ZnSe [F-43m], Te substituting for Se at an intrinsic stacking fault (ISF) on (111), in the q = 0 charge state by r2SCAN -> QTAIM charge of Te in the site adjacent to the fault plane -0.62 e, shortest interatomic distance from Te at the site adjacent to the fault plane (closest site) 2.594 Å, net atomic charge of Te from Bader analysis, far from the fault -0.61 e, nearest-neighbor distance of Te far from the fault 2.591 Å, defect relaxation volume away from the fault, in the bulk-like region 10.9 Å³
Si [Fd-3m], substitutional Te on the Si site at the (111) extrinsic stacking fault, in the q = 0 charge state by r2SCAN (VASP) -> QTAIM charge of Te in the site adjacent to the fault plane -0.5 e, minimum Te–Si separation for the site nearest the fault plane 2.627 Å, off-center displacement of Te at the site closest to the fault plane 0.04 Å, net atomic charge of Te from Bader analysis, far from the fault -0.5 e, d_min(Te–Si) far from the fault 2.654 Å, off-center displacement of Te far from the fault 0.00 Å
Cu [Fm-3m], decohesion at a (111) layer of tellurium atoms substituting for copper, Te in the uncleaved crystal, Te areal density 4.52 nm⁻², i.e. 1 per 4 primitive 2D cells, uncharged cell, interlayer spacing 2.06 Å at the cut by r2SCAN -> net Bader charge of tellurium -0.08 e, nearest Te–Cu separation 2.527 Å, length increase ΔL perpendicular to the sheet 0.35 Å
C [Fd-3m], Te on C's site at the coherent twin boundary on (111), charge 0 by r2SCAN -> QTAIM charge of Te in the site adjacent to the fault plane 1.75 e, shortest interatomic distance from Te at the site adjacent to the fault plane (closest site) 1.91 Å, net atomic charge of Te from Bader analysis, far from the fault 1.80 e, nearest-neighbor distance of Te far from the fault 1.92 Å, defect relaxation volume away from the fault, in the bulk-like region 18.9 Å³
Ru [Fm-3m], Te substituting for Ru at the (111) coherent twin boundary by r2SCAN -> QTAIM charge of Te in the site adjacent to the fault plane 0.14 e, shortest interatomic distance from Te at the site adjacent to the fault plane (closest site) 2.722 Å, net atomic charge of Te from Bader analysis, far from the fault 0.09 e, nearest-neighbor distance of Te far from the fault 2.764 Å, defect relaxation volume away from the fault, in the bulk-like region 7.0 Å³
W [Im-3m], W-site Te at the energy barrier top for 1/2[1-11] shear on (110) by r2SCAN -> QTAIM charge of Te in the site adjacent to the fault plane -0.57 e, shortest interatomic distance from Te at the site adjacent to the fault plane (closest site) 2.789 Å, net atomic charge of Te from Bader analysis, far from the fault -0.57 e, nearest-neighbor distance of Te far from the fault 2.794 Å, defect relaxation volume away from the fault, in the bulk-like region 3.4 Å³
SiC [F-43m], Te substituting for Si at the (111) coherent twin boundary, rotational twin, defect charge q = 0 by r2SCAN (remark: the charge may not stay on the guest) -> QTAIM charge of Te in the site adjacent to the fault plane 1.23 e, shortest interatomic distance from Te at the site adjacent to the fault plane (closest site) 2.091 Å, net atomic charge of Te from Bader analysis, far from the fault 1.54 e, nearest-neighbor distance of Te far from the fault 2.056 Å, defect relaxation volume away from the fault, in the bulk-like region 8.2 Å³
Au [Fm-3m], Te substituting for Au at an intrinsic stacking fault (ISF) on (111) by r2SCAN (VASP) -> QTAIM charge of Te in the site adjacent to the fault plane 0.4 e, minimum Te–Au separation for the site nearest the fault plane 2.979 Å, off-center displacement of Te at the site closest to the fault plane 0.05 Å, net atomic charge of Te from Bader analysis, far from the fault 0.4 e, d_min(Te–Au) far from the fault 2.972 Å, off-center displacement of Te far from the fault 0.00 Å